formula	symmetry	case	method	remark	surface energy γ [J m-2]
BaIr2BAs	I4mm	(100)-oriented surface, 11.9 Å thick layer	r2SCAN+SOC	doubtful: it includes the strain energy of another functional's geometry	1.23
FeCuAl	P4/nmm	(100)-oriented surface, 7.3 Å thick layer	SCAN+rVV10	doubtful: it includes the strain energy of another functional's geometry	2.26
Ca3SnSe4	P4/mmm	(110)-oriented surface, 11.8 Å thick layer	r2SCAN+SOC	-	0.36
Pd3Au3Cu2	Immm	(100) surface, 3.9 Å film	HSE	doubtful: it includes the strain energy of another functional's geometry	1.38